## Bi2Cu2Te (space group P-3m1, #164)
r2SCAN, intrinsic part, bands filled at 300 K results
σSH (r2SCAN): 131 ħ/e S/cm
σSH (r2SCAN, spin ∥ spin current): 163 ħ/e S/cm

## Ta5N6 (space group P63/mcm, #193)
r2SCAN, intrinsic part, bands filled at 300 K results
σSH (r2SCAN): -187 ħ/e S/cm
σSH (r2SCAN, spin ∥ spin current): 84 ħ/e S/cm

## Pb2AgLa (space group P4/nmm, #129)
r2SCAN, intrinsic part, bands filled at 300 K results
σSH (r2SCAN): -127 ħ/e S/cm
σSH (r2SCAN, spin ∥ spin current): 10 ħ/e S/cm

## BiThTe (space group P4/nmm)
r2SCAN, intrinsic part, bands filled at 300 K results
σSH (r2SCAN): 12 ħ/e S/cm
σSH (r2SCAN, spin ∥ spin current): 103 ħ/e S/cm

## Pb3Y (space group Pm-3m, #221)
r2SCAN, intrinsic part, bands filled at 300 K results
σSH (r2SCAN): 115 ħ/e S/cm
σSH (r2SCAN, spin ∥ spin current): 0 ħ/e S/cm

## InHgSb (space group P63/mmc, #194)
r2SCAN, intrinsic part, bands filled at 300 K results
σSH (r2SCAN): 638 ħ/e S/cm
σSH (r2SCAN, spin ∥ spin current): 198 ħ/e S/cm